DFT results

MgHf<sub>2</sub>C (space group R-3m), B<sub>C</sub> center, 1 of 13 replaced by DFT-LDA -> electronic DOS in a window of about ±0.4 eV centered on the Fermi energy 0.469 states/eV per atom
AgCu<sub>8</sub> (space group C2/m) by HSE06 hybrid DFT -> electronic DOS in a window of about ±0.4 eV centered on the Fermi energy 0.225 states/eV per atom
TaAsTe(001) (space group Immm), 19.3-Å-thick slab by r2SCAN meta-GGA -> average distance from each atom to its closest neighbor 2.766 Å, separation of the film's two opposite outermost atomic planes 18.37 Å, minimum atomic pair distance r<sub>min</sub> 2.640 Å
YSc<sub>2</sub>GaN<sub>4</sub> (space group Pm), neutral V<sub>N</sub> center (next to 1 Ga, 1 Sc and 2 Y), pure-element reservoirs, 32-atom supercell by r2SCAN meta-GGA -> energy of formation 3.6 eV
CrRu5Al4 (space group P4/mmm), (110) surface, 8.4 Å film by r2SCAN meta-GGA -> electronic DOS in a window of about ±0.2 eV centered on the Fermi energy 0.801 states/eV per atom, spin polarisation near the Fermi level 18.69 %, maximum spin magnetic moment on a single atom 2.765 μ_B
NbIr<sub>2</sub>Rh (space group P4/mmm) by HSE06 hybrid DFT -> single-crystal elastic constant C33 546.9 GPa, single-crystal elastic constant C44 257.8 GPa, Poisson's ratio (Voigt–Reuss–Hill average) 0.234
CuSnBi (space group F-43m) by r2SCAN meta-GGA -> compression modulus 67 GPa
Sc<sub>2</sub>Ga<sub>3</sub>Al<sub>3</sub>N<sub>8</sub> (space group Pm), neutral V<sub>N</sub> center (next to 1 Al and 3 Sc), cell size N<sub>atoms</sub> = 32 by r2SCAN meta-GGA -> maximum spin magnetic moment on a single atom 0.179 μ_B
Au<sub>8</sub>Ga<sub>2</sub>Sb (space group C2/m) by GGA-PBEsol -> wavenumber of the lowest-lying optical phonon at the Brillouin zone centre (negative if imaginary) 27.06 cm-1
CsReF<sub>6</sub>(11-20) (space group R-3), 4.0-Å-thick slab by r2SCAN meta-GGA -> maximum spin magnetic moment on a single atom 1.101 μ_B
ScRh2Si2 (space group I4/mmm), (100) surface, 7.9 Å film by MGGAC -> electronic DOS in a window of about ±0.2 eV centered on the Fermi energy 0.476 states/eV per atom
RbAg<sub>2</sub>Cl<sub>3</sub>(010) (space group Immm), 8.2-Å-thick slab by SCAN+rVV10 -> ionization potential (IP) 6.0 eV